Simulation summary

The stacking fault with Zhdanov notation (3,2) on (0001) in hexagonal carborundum (P63mc, no. 186) (4H polytype, Zhdanov notation read towards the Si face) was studied in LDA on r²SCAN geometries, where its step in an electron's potential energy across the fault (going towards the cation face) equals -0.062 eV.